{"formula": "Ca2N2Cl", "sg": "C2/c", "xc": "BLYP", "remark": "doubtful: it includes the strain energy of another functional's geometry", "formation energy per atom [eV/atom]": -1.5}
{"formula": "trigonal Hf2W2SSe7", "sg": "P3m1", "xc": "r2SCAN+rVV10", "remark": "doubtful: it includes the strain energy of another functional's geometry", "formation energy per atom [eV/atom]": -0.9}
{"formula": "monoclinic In4Ga4SeSTe6", "sg": "Pm", "xc": "r²SCAN", "remark": "doubtful: it includes the strain energy of another functional's geometry", "formation energy per atom [eV/atom]": -0.3}
{"formula": "orthorhombic ZnTaNbSb3", "sg": "I212121", "xc": "r²SCAN", "formation energy per atom [eV/atom]": -0.2}
{"formula": "SrTaSbO6", "sg": "P312", "xc": "MACE-MPA-0 (machine-learned potential)", "formation energy per atom [eV/atom]": -2.6}
{"formula": "Na3LaCl6", "sg": "R3", "xc": "SCAN", "remark": "doubtful: it includes the strain energy of another functional's geometry", "formation energy per atom [eV/atom]": -2.3}
{"formula": "orthorhombic Sc2MnCuCd4", "sg": "Amm2", "xc": "SevenNet-l3i5 (machine-learned potential)", "formation energy per atom [eV/atom]": -0.1}
{"formula": "Heusler TiFe2Si", "xc": "GGA-PBEsol", "formation energy per atom [eV/atom]": -0.8}
{"formula": "rhombohedral ZnAl2C", "sg": "R-3m", "xc": "MACE-MPA-0 (machine-learned potential)", "formation energy per atom [eV/atom]": 0.1}
{"formula": "tetragonal Pd4Ni3Ga", "sg": "I4/mmm", "xc": "MACE-MPA-0 (machine-learned potential)", "formation energy per atom [eV/atom]": -0.2}
{"formula": "cubic Ru3Ge", "sg": "Fm-3m", "xc": "r²SCAN", "formation energy per atom [eV/atom]": 0.2}
{"formula": "tetragonal FeCo3Cd4", "sg": "P4/mmm", "xc": "SevenNet-l3i5 (machine-learned potential)", "remark": "doubtful: it relaxed to a cell whose proportions differ from the given one's by over 8%", "formation energy per atom [eV/atom]": 0.4}